Calculated properties

* SrCaMnF6 in P312: r2SCAN+U shifted to the HSE06 gap threshold energy for direct absorption of 1 per micrometer 6.97 eV, calculated energy difference ΔE (absorption onset minus band gap) 1.61 eV, threshold energy for direct absorption of 10 per micrometer 8.86 eV, direct absorption coefficient at 589 nm 0.00 per μm, limiting efficiency of a 0.5-micrometre-thick solar cell based on the direct absorption spectrum 0.0 %